First-principles data

* Zn$_{8}$S$_{3}$SeTe$_{4}$ in P3m1, no. 156: Stillinger-Weber (force field) c$_{44}$ 28.14 GPa, ν$_{H}$ 0.327, polycrystalline P-wave velocity 5.209 km s⁻¹, transverse wave speed c$_{T}$ in a polycrystalline solid 2.642 km s⁻¹, Θ$_{D}$ (elastic) 303.2 K
* CaCl$_{2}$ in P$\bar{3}$m1, no. 164: HSE06+D3(BJ) calculated bandgap energy 6.77 eV [lab value: CaCl2 (Pnnm): band gap = 10.5 eV (single crystal, XPS and quantum yield)]
* δ′-NbN in P63/mmc, +1.6% uniaxial strain along [0001]: DFT (LDA) (remark: without LO-TO splitting) highest phonon wavenumber at q = 0 (without LO–TO splitting) 661 cm-1
* BiRhCl6 in C2: HSE06+D3(BJ) average electron effective mass 1.45 m_e